KTl2Bi3S6 (C2/m); LAK (remark: doubtful: it includes the strain energy of another functional's geometry); formation energy referenced to the R-3m phases of TlBiS2 and KBiS2: -1.859 meV per atom